Q: What does r²SCAN give for VNi5Al4 in P4/mmm, no. 123?
A: The average V Bader charge is 1.00 e, the average Ni Bader charge is -1.70 e and the average Al Bader charge is 1.88 e.

Q: What does r²SCAN give for Ti5Sn in Cmmm, no. 65?
A: The average Ti Bader charge is 0.41 e and the average Sn Bader charge is -1.74 e.

Task: estimate the r²SCAN result for Y12Fe6Bi in Im-3, no. 204.
Answer: average Y Bader charge 1.16 e, average Fe Bader charge -1.85 e and average Bi Bader charge -2.07 e

Task: estimate the r²SCAN result for EuCuTeO6 in P-31c, no. 163.
Answer: average Eu Bader charge 2.22 e, average Cu Bader charge 1.49 e, average Te Bader charge 3.44 e and average O Bader charge -1.19 e